intermetallic FeCo4Ni4 [I4/mmm], (301) face / PET-MAD, on structures that it relaxed and DFT didn't (remark: on (301), C next to Co, Fe and Ni, O to Co and Fe) / energy barrier for CO(ads) dissociation from a machine learning force field (MLFF), with structures optimised by the same model 2.05 eV / MLIP transition-state energy for CO dissociation on MLIP-relaxed structures -0.34 eV